Simulation summary

Formula, Symmetry, Functional, Remark, Lowest Γ-point phonon frequency excluding acoustic modes (imaginary reported as negative) [cm^-1]
CrCo7, P-6m2, r2SCAN, doubtful, 131.6